Calculated properties

Q: What does PBEsol ΔSCF on r2SCAN geometries give for an N atom (bonded to 5 Ti at 2.09 to 2.15 Å and 1 La at 2.84 Å; bonded to the added La; in the electrode's outer plane) at La on Hf's site (2.8 Å into the monoclinic HfO2(010) from the electrode's outer plane) in a stack of TiN(001)/m-HfO2(010)/TiN(001) stack (remark: atoms' shifts narrowly missed their lab check; one small model of the interface; the stack has a lower, rebuilt form)?
A: The N 1s core-level shift relative to the same atom in the defect-free structure is -0.01 eV, the contribution of initial-state effects to the nitrogen 1s XPS shift compared with the same atom without the defect is -0.01 eV and the screening part of the defect-induced N 1s core-level shift (same atom, with vs. without the defect) is 0.00 eV.

Task: estimate the harmonic transition-state theory on optB88-vdW//rev-vdW-DF2 result for the reaction CH2C(O)CHNCH* → CH2C(O)CHNC* + H* on Cu(111) (remark: the same calculation in rev-vdW-DF2 missed its lab check on barriers).
Answer: log₁₀ of the forward rate constant kf (s⁻¹) at 200 °C 3.5, log₁₀ of the forward rate constant kf (s⁻¹) at 300 °C 5.1, log₁₀ of the forward rate constant kf (s⁻¹) at 400 °C 6.3 and base-10 logarithm of the per-site reverse rate constant in s⁻¹ at 300 °C and unit coverages 5.8

Task: estimate the harmonic transition-state theory on rev-vdW-DF2 result for the dissociation of adsorbed NH3 into adsorbed NH2 and H on O-precovered Ru(0001) (7.9 O atoms per nm²) (1.02 nm² surface supercell) (remark: this method missed its lab check on clean surfaces' barriers).
Answer: log₁₀ of the forward rate constant kf (s⁻¹) at 200 °C -3.1, log₁₀ of the forward rate constant kf (s⁻¹) at 300 °C -0.2, log₁₀ of the forward rate constant kf (s⁻¹) at 400 °C 1.9, base-10 logarithm of the per-site reverse rate constant in s⁻¹ at 300 °C and unit coverages 5.8 and log10(reaction probability per collision from the gas) at 300 °C, site blocking by the layer ignored -4.6

Task: estimate the r2SCAN + Boltzmann transport result for Al-terminated θ-CuAl2(100) with a flat, clean surface (cut with its top layer 1.09 Å above the next (Al) layer, 115 Å² surface cell) (remark: this method missed its lab check on pure metals; the bare face reconstructs in this cell).
Answer: non-specularity 1 − p of electron scattering (0 if specular) 0.468, current-direction-averaged slope of film resistivity versus inverse thickness per surface, thick-film limit 6.82 μΩ cm nm, Δρ·d per surface, thick-film limit, I ∥ [001] 5.54 μΩ cm nm, Δρ·d per surface, thick-film limit, I ∥ [010] 8.10 μΩ cm nm, fraction of drift momentum lost in electron scattering, 1 - p, before relaxation (0 if specular) 0.364 and thickness-normalised excess resistivity Δρ·d for one surface of a thick film, 100% diffuse scattering 14.59 μΩ cm nm

Task: estimate the r²SCAN result for an In atom (bonded to 5 O and 1 H; to 6 O without the defect; 1.96 Å from the defect) at an O vacancy holding two H (charge +2; as one H on metal and a hydroxyl; the missing O was bonded to 2 In and 1 Zn; nearest metals In at 2.1 Å, Zn at 2.1 Å, In at 2.2 Å, Ga at 2.9 Å and Zn at 3.4 Å) in amorphous InGaZnO4 quenched at 3 K/ps (remark: not checked against measurements; a learned potential made the glass; without the cell's charged background, about 0.2 eV higher per unit of positive charge; with the core hole its sign may differ).
Answer: In 1s XPS binding energy shift (initial-state approximation) referenced to the mean of all In sites in the defect-free film 0.65 eV and initial-state ΔBE(In 1s) vs. the same atom without the defect 0.56 eV

Task: estimate the ωB97M-V//r2SCAN+rVV10 result for the reaction O-H* + PH2(tBu) → O-PH(tBu)* + H2 (PH2(tBu) = (tert-butyl)phosphine) on amorphous Al2O3 with 7.2×10¹⁴ OH/cm² (1.11 nm² surface unit cell) (remark: not checked against measurements; one patch of a glass that a learned potential made; the slab has a lower form).
Answer: reaction energy before product desorption, relative to the separated reactants -0.58 eV, ΔE, separated reactants → separated products -0.51 eV and product desorption energy 0.07 eV

Task: estimate the r²SCAN result for slip by 1/2[1-10] on (110) in MgO (Fm-3m) (remark: not checked against measurements).
Answer: γus (normal relaxation only) 1108 mJ/m², fractional slip displacement at the energy maximum, relaxed only along the plane normal 0.5 and peak restoring shear stress from the GSFE curve, normal-only relaxation 14.28 GPa

Q: What does HSE give for nitrogen incorporated in place of oxygen in the amorphous In2O3 network (remark: a learned potential made the glass; not checked against measurements, and a related check on crystals missed; a single hole may be bound too weakly)?
A: The spread (1σ) of the +1/0 defect transition level over sites is 0.41 eV, the spread (1σ) of the 0/-1 defect transition level over sites is 0.42 eV, the site-to-site standard deviation of the charge transition level ε(+1/0) relative to the VBM is 0.42 eV and the site-to-site standard deviation of the charge transition level ε(0/-1) relative to the VBM is 0.43 eV.

Q: What does PBEsol ΔSCF on r2SCAN+rVV10 geometries give for a Ru atom (bonded to 4 O, and to 2 O of the surface) of intact adsorbed RuO4 on surface-hydroxylated m-HfO2(-111) (2.3 OH_t and 2.3 OH_br per nm²) (adsorbed at an areal density of 0.76/nm²) (remark: its lab check passed, but had no case like this; its calibration, in a metal, may not carry over; less sure, as electrons probably drifted into a level that the hole pulls down; functionals disagree widely; less sure for a transition metal in a compound)?
A: The binding energy Eb of the ruthenium 3d5/2 level with respect to the vacuum level of the surface without adsorbates (calibrated to one measured line) is 291.50 eV.

Q: What does r²SCAN give for a nearest-neighbor C_O–Ge_Si pair in quartz (silicon dioxide) (#154) (charge -2, C1 symmetry, local vibrational mode: the only one, in a phonon gap) (remark: its lab check passed, but had no case like this)?
A: The ω_harm is 981 cm^-1.

Task: estimate the r2SCAN-D4/SMD//B3LYP-D4 result for the Si(NHSiH3)(OH)2-NHSiH3 + H3PO4 reaction in water (Si–N bond breaking, silicon nitride cluster model) (3 extra explicit H2O, [etchant] = 1 M, associative pathway) (remark: this method missed its lab check; the change with temperature is unreliable; ωB97M-V's Si-N barriers are far below those from measured etch rates).
Answer: log10 of the reaction rate per bond in 1/s from the Eyring equation at 80 °C with 1 M etchant 5.6 and log10 of the reaction rate per bond in 1/s from the Eyring equation at 160 °C with 1 M etchant 4.8

Q: What does r²SCAN give for the S_N defect in β-trisilicon tetranitride (#176) (N site type: 3 × Si at mean 1.73 Å, spin polarization 0 μB at q = +1 and 1 μB at q = 0) (remark: one charge is never the lowest (negative U); one vibration describes it poorly; from an extrapolated curve; such values missed their lab check)?
A: The Huang–Rhys factor in charge state 0, starting from the geometry of charge state +1 is 53.